MACE-MPA-0 (machine-learned potential) run on cubic aluminum sulfide Al3S4 [P-43m] finished: lowest zone-center optical phonon frequency (negative if imaginary) = 134.4 cm-1